First-principles data

HISS predicts that Fe$_{\mathrm{Al}}$ in α-Al$_2$O$_3$ [R-3c, no. 167] (N↑ − N↓ equivalent to 5 μB at q = 0 and 4 μB at q = -1) (remark: this method missed its lab check) has a transition level above valence band (0/-1) of 4.52 eV and a transition level below conduction band (0/-1) of 4.92 eV.
HSE06 predicts that an O atom (bonded to 2 Al at 1.68 to 1.69 Å with an angle of 131°; 3.0 Å into the amorphous Al2O3 from the interface) in a stack of a-Al$_2$O$_3$-coated a-InGaZn$_4$O$_7$ (remark: one small model of the interface) has an intrinsic-atomic-orbital (IAO) charge of O (ground state) of -0.95 e.
scalar-relativistic Hartree-Fock gives an isolated pair of neutral Ge and Pt atoms (lowest electronic state found, relative to the separate atoms) (remark: not checked against measurements) an interaction energy (0.8 Å apart) of 511.4 eV and an interaction energy (0.9 Å apart) of 314.8 eV.
PBE0-D3(BJ)/SMD//B3LYP-D4 predicts that Si–H bond scission by HF(aq) in the SiH(GeH$_3$)$_2$–H cluster model of SiGe (3 extra explicit H2O, [etchant] = 1 M, associative pathway) (remark: this method missed its lab check) has a Gibbs energy of the reactant complex relative to the separated reactants (25 °C) of 27.2 kJ/mol, a Gibbs energy of the intermediate relative to the separated reactants (adduct, 25 °C) of 75.7 kJ/mol, a Gibbs energy of the second transition state relative to the separated reactants (Si-H breaks and H transfer, 25 °C) of 79.8 kJ/mol and a Gibbs energy of the product complex relative to the separated reactants (25 °C) of -18.0 kJ/mol.
transition-state theory on HSE06-D3(BJ)//r2SCAN+rVV10 predicts that the reaction O-H* + HfCp(NMe2)3 → O-Hf(C5H5)(NMe2)2* + HNMe2 (HfCp(NMe2)3 = (cyclopentadienyl)tris(dimethylamido)hafnium) at a full inhibitor layer of butanethiol (bound by BuSH + OH* → C4H9S* + H2O; 3.3 per nm²) on amorphous HfO$_2$ surface bearing 6.7 OH groups per nm² (at a gas pressure of 10 Pa, in a 1.19 nm² simulation cell) (remark: not checked against measurements; one patch of a glass that a learned potential made; with estimated vibrations) has a log10 of the net rate per site in s⁻¹, ignoring competing reactions (150 °C) of -12.4, a log10 of the net rate per site in s⁻¹, ignoring competing reactions (250 °C) of -10.7 and a log10 of the net rate per site in s⁻¹, ignoring competing reactions (350 °C) of -9.5.
RPBE on r2SCAN+rVV10 geometries gives one Ru atom on free-standing pristine monolayer InSe (remark: not checked against measurements; may not be converged; a trap on the path costs more to leave; this method shows no barrier at that structure) a barrier to pass through the sheet from where it lands of -0.19 eV.
RPBE predicts that B segregant at the coincidence interface between Mo(110) and β-Si$_3$N$_4$(0001) (Γ = 1/1.05 atoms/nm², 15:2 interface supercell, twisted by 19.5°, Si$_3$N$_4$ lattice strained 3.6% and 1.5%) (remark: not checked against measurements; an idealized interface, with no sites tried inside the Si3N4) has a segregation energy from an interstitial site in bulk Mo (negative if bound) (most stable site) of -1.39 eV.
r2SCAN on HSE06 geometries gives Mn on Ga's site in InGaZnO4 [P2/m] (Ga and Zn ordered in rows, charge 0, spin 2, about Cs symmetry, nucleus: O with 1 Ga at 1.87 Å, 1 Mn at 1.97 Å and 1 Zn at 1.98 Å, 1.97 Å from the atom with the most spin, mean of 2 alike) a quadrupole coupling eQVzz/h of ¹⁷O of 4.16 MHz and a net spin on the atom (in its Voronoi cell) of 0.069 electrons.